{"formula": "SiSeH₂", "sg": "Cm", "case": "at the lattice parameters of SiSH₂", "xc": "rVV10", "mean NN distance [Å]": 1.591, "average Se-site bond length (3 nearest neighbors) [Å]": 2.432}
{"formula": "ordered In₀.₂₅Al₀.₇₅Se", "sg": "P6₃mc", "case": "at the lattice parameters of InAl₃Te₄", "xc": "r2SCAN+D3(BJ)", "mean NN distance [Å]": 2.597, "average Se-site bond length (3 nearest neighbors) [Å]": 2.598}
{"formula": "tin ditelluride (SnTe₂)", "sg": "R3̄m", "case": "at the lattice parameters of TiTe₂", "xc": "r2SCAN+D3(BJ)", "mean NN distance [Å]": 2.908, "average Sn-site bond length (6 nearest neighbors) [Å]": 2.908}
{"formula": "Ba2SrWO6", "sg": "Fm-3m", "case": "on the lattice of Ba2SrSeO6", "xc": "DFT-r2SCAN", "mean NN distance [Å]": 2.149, "average W-site bond length (6 nearest neighbors) [Å]": 1.894}